AlTi2C MAX phase, O_C center, 1/8 substitution by HSE06 → density of states within about 0.4 eV of the Fermi energy 0.292 states/eV per atom
Cs4CuAgAs2 in C2/m by vdW-DF2 → electron band mass 0.24 m_e
(100) CoRh2Mo surface in I4/mmm, No. 139, film thickness 5.6 Å by r2SCAN+rVV10 (remark: doubtful: it includes the strain energy of another functional's geometry) → surface energy γ 3.25 J/m2
(100) Sn2GaMgBa surface in I-4m2, No. 119, film thickness 7.0 Å by MS0 → WF 3.39 eV
Al2ZnNi2 in P-3m1, No. 164, V_Ni⁰ center, 30-atom supercell, elemental reference states by HSE06 (remark: doubtful: it includes the strain energy of another functional's geometry) → formation enthalpy 1.48 eV
Pb3CdS4 in Pm-3m, No. 221 by rev-vdW-DF2 → formation energy -0.61 eV atom⁻¹
Ag3NO3Se in R3c, No. 161, Sn_Se center, 1/4 substitution by DD-r2SCANH (remark: doubtful: the k-mesh, or the interpolation on it, may be too coarse) → calculated E_gap (HOMO-LUMO) 0.489 eV
(100) CuAg4 surface in Cmcm, No. 63, film thickness 5.9 Å by MACE-MPA-0 (machine-learned potential) → surface energy γ 0.85 J/m2
MgNd2TiO6 in P21/c, (010) surface, 8.4 Å film by PBEsol → EA 4.07 eV
FrNa2Cu3P2 in R-3m, Rb substituting for Fr, 1 in 4 by r2SCAN+SOC → calculated maximum gap around the Fermi energy 0.567 eV, calculated E_gap (HOMO-LUMO) 0.567 eV
IrRuCaSi2 in I-4m2, No. 119, V_Ca⁰ center, 25-atom supercell, elemental reference states by PBEsol → formation enthalpy 3.83 eV
In2PAs in Pmm2, neutral In-on-P antisite (site 2 of 3), 32-atom cell by N12-SX (remark: doubtful: the moment doesn't fit the electron count, so bands are partly filled on this k-mesh) → calculated E_gap (HOMO-LUMO) 0.000 eV, net magnetic moment of the simulation cell (spin only) 1.501 μB, largest atomic spin magnetic moment 0.234 μB
InCuAg4 in Cm, No. 8, V_In⁰ center (12-fold site), 36-atom supercell by WC → density of states within about 0.4 eV of the Fermi energy 0.286 states/eV per atom
Cd5STe4 in Cm, No. 8, V_Te⁰ center (site 4 of 4), 30-atom supercell, elemental reference states by LDA (remark: doubtful: it includes the strain energy of another functional's geometry) → formation enthalpy 3.23 eV
V3C2 in P4/mbm, No. 127 by LAK → formation energy -0.41 eV atom⁻¹
RaB2SnO6 in R-3, neutral B interstitial, 40-atom cell by HLE16 → net magnetic moment of the simulation cell (spin only) 1 μB, largest atomic spin magnetic moment 0.467 μB
HfAuN in R-3m, (10-11) surface, 12.1 Å film by HISS (remark: doubtful: the cells may differ in a second way, such as a distortion that only some of them made, so their differences needn't come from the stated change) → calculated band-gap energy 0.61 eV
BaMgBiH in P3m1, (11-20) surface, 7.2 Å film by MS-PBEl → EA 2.57 eV
Rb2TiCl4Br2 in I4/mmm, (100) surface, 10.7 Å film by r2SCAN+D3(BJ) → EA 4.91 eV
In2NbHf5 in C2/m, No. 12 by HSEsol → density of states within about 0.4 eV of the Fermi energy 0.604 states/eV per atom
ZrTi3Ge2 in Fmm2 by r2SCAN → V/N 17.2 Å³ per atom
FeCo6Pd in P3m1 by HSE12 (remark: doubtful: the run may have ended in a false, metastable or unconverged electronic or spin state) → net magnetic moment μ 1.87 Bohr magnetons per atom
AgSn2 in I4/mmm, neutral Sn vacancy, 27-atom cell, Ag-rich by r2SCAN+SOC → formation enthalpy 0.38 eV
SrHBr2 in Pm, No. 6 by PBEsol → transverse elastic wave velocity in the polycrystal 1.679 km/s, elastic Debye temperature θ_D 189.7 K
(010) Zn4MgSe4Te surface in Cm, No. 8, film thickness 8.2 Å by PBEsol → calculated band-gap energy 2.02 eV
Hf4C2SiGe in P-6m2, neutral Hf vacancy (site 2 of 2), 32-atom cell, from the pure elements by PBEsol (remark: doubtful) → formation enthalpy 4.86 eV
(10-11) Ni4Co surface in R-3m, No. 166, film thickness 4.2 Å by PBEsol → density of states within about 0.2 eV of the Fermi energy 1.627 states/eV per atom, spin polarization near E_F -79.63 %, largest atomic spin magnetic moment 1.827 μB
Ag2Cu3Rh4 in Imm2, No. 44 by r2SCAN+rVV10 (remark: doubtful: it includes the strain energy of another functional's geometry) → formation energy 0.19 eV atom⁻¹
In2ZnTi in P4/mmm, No. 123, Cd_Zn center, 1/8 substitution by r2SCAN → substitutional energy 0.24 eV
Hg4Cd2STe5 in P3m1, No. 156, V_Te⁰ center (site 3 of 5), 36-atom supercell by TM → calculated E_gap (HOMO-LUMO) 0.047 eV
DyCuSn in P63mc by PBEsol → cell length a 4.484 Å, unit-cell parameter c 7.246 Å, mass per unit volume 9.075 g cm⁻³, mean nearest-neighbour (NN) spacing 2.746 Å, minimum nearest-neighbour distance 2.661 Å
SnPb3O6 in R-3, No. 148 by HSE06 → calculated smallest direct gap 2.555 eV